Formula & Symmetry & Method & Result \\
\hline
potassium manganese oxide K2Mn3O7 & P-1 & r2SCAN & magnetization M 0.00 μB/atom \\
Mg7Al22O40 & Cm & r2SCAN & shear modulus of elasticity 107 GPa; elastic modulus (E) 274 GPa \\
strontium rhodium hydride SrRh2H7 & I4/mmm & r2SCAN & shear modulus of elasticity 18 GPa; elastic modulus (E) 46 GPa \\
calcium holmium nickel arsenide CaHoNi2As2 & P6_3/mmc & r2SCAN & formation energy per atom -1.05 eV per atom \\